DFT results

Q: What does Boltzmann equation in r2SCAN give for orthorhombic ordered Ge₀.₅Si₀.₅O₂ (C222₁) (temperature: 300, grain: 20)?
A: The mean lattice thermal conductivity at 300 K by the Boltzmann equation in r2SCAN is 5.18 W/(m K), the lattice thermal conductivity in its worst direction at 300 K by the Boltzmann equation in r2SCAN is 3.77 W/(m K), the ratio of the best direction's lattice thermal conductivity to the worst's at 300 K by the Boltzmann equation in r2SCAN is 1.89, the mean width of the phonons, as a share of their frequency, at 300 K by the Boltzmann equation in r2SCAN is 2.70 %, the share of the lattice thermal conductivity that is tunnelling between modes at 300 K by the Boltzmann equation in r2SCAN is 8.00 % and the mean lattice thermal conductivity in r2SCAN at 300 K in grains of 20 nm is 3.03 W/(m K).

Task: estimate the r2SCAN+rVV10 result for monoclinic As2 Mn1 S4 (C2/m).
Answer: volume 21 Å³/atom

Q: What does r2SCAN+U+rVV10 give for cubic BaTiF₆ (barium hexafluorotitanate) (Fm3̄m)?
A: The formation energy is -3.9 eV/atom.

Q: What does r2SCAN+rVV10 give for a (0001) slab of trigonal C2 Y3 (P3̄m1)?
A: The work function is 3.7 eV.

Task: estimate the HSE06 result for HfTe4Cl6 (P-1).
Answer: computed least direct gap 1.33 eV

Task: estimate the r²SCAN result for the (101) surface of TaNb12Al3 (Pmmm).
Answer: surface energy 2.2 J/m2

Q: What does r²SCAN give for a (101) slab of tetragonal Al1 Hf4 P1 (I422)?
A: The surface energy is 2.2 J/m2.

Task: estimate the r²SCAN result for V6MoMn (R-3m).
Answer: magnetic moment 0.0 μB/atom

Q: What does r²SCAN give for the (11-22) surface of Zr6ON2 (P-31m)?
A: The work function is 3.1 eV.

Task: estimate the r²SCAN result for TaFeB3 (Cmcm).
Answer: shear modulus 213 GPa and Young's modulus 505 GPa

Task: estimate the r²SCAN result for tetragonal SnP (tin monophosphide) (I4mm).
Answer: magnetic moment 0.0 μB/atom

Q: What does r2SCAN+rVV10 with the gap of HSE06, with independent particles give for BiAlTeO6 (P312)?
A: The film's extinction coefficient k at 633 nm is 0.00 and the film's refractive index n at 633 nm is 2.11.

Task: estimate the r2SCAN+rVV10 result for a (111) slab of alumotantite (aluminum tantalate).
Answer: surface energy 1.7 J/m2

Q: What does Meep, on r2SCAN+D4 give for Sb8Se3 (R-3m)?
A: The wire-grid extinction ratio at 248 nm is 19.1 dB and the wire-grid transmittance at 248 nm is 48 %.

Task: estimate the r2SCAN+rVV10, with independent particles result for tetragonal S1 Sb4 Y5 (I4/m).
Answer: film's extinction coefficient k at 248 nm 2.07 and film's refractive index n at 248 nm 2.27

Q: What does r2SCAN+rVV10 give for tetragonal Ag1 Al3 As2 Te2 (P4̄m2) (remark: or more)?
A: The hole mass in the heaviest direction is 50 mₑ.